First-principles data

[r²SCAN] AgGa2PdSr (P4/nmm): 4d-projected local density of states at the Fermi level per eV per strontium atom = 0.48, 4d-projected local density of states at the Fermi level per eV per palladium atom = 0.27, 4d-projected local density of states at the Fermi level per eV per silver atom = 0.076, 4s-projected local density of states at the Fermi level per eV per gallium atom = 0.058, 4p-projected local density of states at the Fermi level per eV per gallium atom = 0.64
[r²SCAN] Ca2Si2Zn (C2/m): 3d-projected local density of states at the Fermi level per eV per calcium atom = 0.34, 3d-projected local density of states at the Fermi level per eV per zinc atom = 0.006, 3p-projected local density of states at the Fermi level per eV per silicon atom = 0.15
[r²SCAN] Al10CaPd2 (Cmcm): 3d-projected local density of states at the Fermi level per eV per calcium atom = 0.29, 4d-projected local density of states at the Fermi level per eV per palladium atom = 0.18, 3p-projected local density of states at the Fermi level per eV per aluminum atom = 0.22
[r²SCAN] SbSe8V4 (I-4m2): 3d-projected local density of states at the Fermi level per eV per vanadium atom = 0.55, 5s-projected local density of states at the Fermi level per eV per antimony atom = 0.16, 5p-projected local density of states at the Fermi level per eV per antimony atom = 0.16, 4p-projected local density of states at the Fermi level per eV per selenium atom = 0.11
[r²SCAN] AuPd2Sn4 (C2/m): 4d-projected local density of states at the Fermi level per eV per palladium atom = 0.18, 5d-projected local density of states at the Fermi level per eV per gold atom = 0.082, 5s-projected local density of states at the Fermi level per eV per tin atom = 0.075, 5p-projected local density of states at the Fermi level per eV per tin atom = 0.37
[r²SCAN] Mg5Pd2Sn4 (Pbam): 4d-projected local density of states at the Fermi level per eV per palladium atom = 0.11, 5s-projected local density of states at the Fermi level per eV per tin atom = 0.061, 5p-projected local density of states at the Fermi level per eV per tin atom = 0.44
[r²SCAN] Al7Hf3 (C2/m): 5d-projected local density of states at the Fermi level per eV per hafnium atom = 0.69, 3p-projected local density of states at the Fermi level per eV per aluminum atom = 0.16
[r²SCAN] Zr2CSb (R-3m): 4d-projected local density of states at the Fermi level per eV per zirconium atom = 0.61, 2p-projected local density of states at the Fermi level per eV per carbon atom = 0.097, 5s-projected local density of states at the Fermi level per eV per antimony atom = 0.021, 5p-projected local density of states at the Fermi level per eV per antimony atom = 0.62